Simulation summary

A Hf atom (in C12H14Hf; bonded to 10 C, and to 2 O of the surface) of the adsorbed product of the step O-H* + O-Hf(MeCp)2(OMe)* → (O)2Hf(MeCp)2* + MeOH (earlier: Hf(MeCp)2Me(OMe) binds at O-H and loses Me as CH4) on OH-terminated m-HfO2(-111) (terminal OH: 2.3 nm⁻², bridging OH: 2.3 nm⁻²) (coverage 0.76 per nm²) was studied in r2SCAN on r2SCAN+rVV10 geometries (remark: the product may have lower forms), where its net Bader charge of the hafnium atom in the ground state equals 2.33 e, its Bader charge of Hf with the core hole (hole charge included) equals 2.29 e and its change in adsorbate Bader electron population from the ground state to the core-hole state (overestimates electron transfer) equals 0.38.